{"compound": "loss of one O atom from adsorbed RuO2 to the Ru(0001) surface, leaving RuO* and O*, at an oxygen precoverage of 3.9 atoms per nm²", "system": "1.02 nm² cell", "method": "rev-vdW-DF2", "remark": "the layer rearranges into a higher form than its reference, and a lower one may exist", "transition-state Ru–O bond length for the bond being broken [angstrom]": 2.64, "imaginary frequency of the transition state (magnitude, rigid slab) [1/cm]": 85, "total net Bader charge of the adsorbed species in the TS geometry [e]": -1.19, "ΔE_ZPE‡ for the forward reaction [eV]": -0.02}